Computed values

[r2SCAN, from the Fermi surface] CoGe₂ in Cmce: mean plasma energy ħω_p = 3.62 eV
[r2SCAN+rVV10, from the Fermi surface] Ni₂RhS₄ in Imma: mean plasma energy ħω_p = 2.64 eV
[r2SCAN, from the Fermi surface] AgAl4 in R-3m: mean plasma energy ħω_p = 8.29 eV
[r2SCAN, from the Fermi surface] SrRh₂Al₁₀ in Cmcm: mean plasma energy ħω_p = 2.77 eV
[r2SCAN, from the Fermi surface] HfTiZnN in Cmcm: mean plasma energy ħω_p = 3.45 eV
[r2SCAN, from the Fermi surface] Y₅SbSe₄ in Immm: mean plasma energy ħω_p = 5.01 eV
[r2SCAN, from the Fermi surface] Cr₅SiB₂ in I4/mcm: mean plasma energy ħω_p = 1.86 eV
[r2SCAN, from the Fermi surface] SrNb4O6 in P4/mmm: mean plasma energy ħω_p = 3.04 eV